{"compound": "cubic RhPd7", "space_group": "Fm-3m", "system": "neutral V_Pd (next to 12 Pd), 32-atom cell, Rh-rich", "method": "r2SCAN", "formation energy E_f [eV]": 1.18}
{"compound": "orthorhombic Na2LiBa3SbBi2", "space_group": "Amm2", "method": "HSE06", "heat of formation [eV atom⁻¹]": -0.96}
{"compound": "orthorhombic SrAg5Se4", "space_group": "Immm", "system": "(100) face, 8.4 Å film", "method": "PBEsol", "computed band-gap energy [eV]": 0.17}
{"compound": "Pt3PdNi4", "space_group": "P4mm", "system": "(110) surface, 9.5 Å film", "method": "r2SCAN", "WF [eV]": 5.13}
{"compound": "monoclinic NaZn2AlSeS3", "space_group": "Cm", "method": "HSE06", "computed band-gap energy [eV]": 3.26}
{"compound": "In5AlAs3Sb3", "space_group": "Pm", "system": "neutral In vacancy (site 2 of 5), 24-atom cell, from the pure elements", "method": "vdW-DF3-opt2", "remark": "doubtful: it includes the strain energy of another functional's geometry", "formation energy E_f [eV]": 2.33}
{"compound": "cubic NbMo15", "space_group": "Pm-3m", "system": "neutral Nb_Mo (site 1 of 4), 32-atom cell", "method": "r2SCAN", "average nearest-neighbor outward relaxation at the defect site [Å]": 0.020, "maximum change in position of a host atom [Å]": 0.020}
{"compound": "hexagonal Cr3N", "space_group": "P6322", "method": "r2SCAN+rVV10", "mean atomic volume [Å³ per atom]": 9.9}
{"compound": "tetragonal pentamolybdenum trisilicide", "space_group": "I4/mcm", "method": "HSE06", "density of states N(E) averaged over approximately EF ± 0.4 eV [states/eV per atom]": 0.466}
{"compound": "monoclinic CuGaSn3O8", "space_group": "Cm", "system": "neutral V_O (site 2 of 6), 26-atom cell", "method": "r2SCAN", "density of states N(E) averaged over approximately EF ± 0.4 eV [states/eV per atom]": 0.066}
{"compound": "monoclinic TiMnSe4", "space_group": "C2/m", "method": "rev-vdW-DF2", "magnetic moment [Bohr magnetons per atom]": 0.44}
{"compound": "tetragonal La2YGaN", "space_group": "P4/mmm", "system": "neutral V_Y, 30-atom cell", "method": "BEEF-vdW", "density of states N(E) averaged over approximately EF ± 0.4 eV [states/eV per atom]": 0.592}